DFT results

According to DFT (r2SCAN), the Te<sub>Sn</sub><sup>0</sup> defect in SnSTe (I4<sub>1</sub>md, #109) (24-atom host supercell) has a density of states N(E) averaged over approximately E<sub>F</sub> ± 0.4 eV of 0.262 states/eV per atom.

According to DFT-LDA, Hf<sub>2</sub>VTe<sub>6</sub> (C2/m, #12) has a theoretical energy gap of 0.00 eV.

At the DFT (PBEsol) level, the Zn<sub>Ag</sub> defect in HfZrAg (P4/nmm, #129) (on 1 of 8 sublattice sites) shows a density of states N(E) averaged over approximately E<sub>F</sub> ± 0.4 eV of 0.880 states/eV per atom.

At the DFT (r2SCAN) level, a neutral Al-on-Nb antisite in D022 NbAl3 (I4/mmm) (36-atom cell) shows a density of states N(E) averaged over approximately E<sub>F</sub> ± 0.4 eV of 0.240 states/eV per atom.

At the r2SCAN+SOC level, the Bi<sub>Si</sub> defect (4-fold site) in Y<sub>2</sub>Ni<sub>4</sub>AlSi<sub>3</sub> (C222, #21) (on 1 of 9 sublattice sites) shows a density of states N(E) averaged over approximately E<sub>F</sub> ± 0.4 eV of 0.552 states/eV per atom.

At the DFT (r2SCAN) level, the B<sub>Al</sub> defect in cubic aluminum phosphide (on 1 of 27 sublattice sites) shows a lattice parameter a of 5.447 Å, a ⟨d⟩ from the doped site to its 4 NNs of 2.091 Å and a ΔV<sub>atom</sub>/V<sub>atom</sub> of -1.776 %.

At the PBEsol+DMFT level, Mn<sub>7</sub>FeAl<sub>8</sub> (Fd-3m, #227) (dopants far apart) shows a max. long-lived d moment (PM state) of 2.381 μB and a highest instantaneous on-site magnetic moment of the d electrons of 2.812 μB.

At the hybrid DFT (HSE06) level, the (101) surface of Mg2Rh2Zn (P4/mbm) (13.2 Å film) shows a theoretical energy gap of 0.00 eV.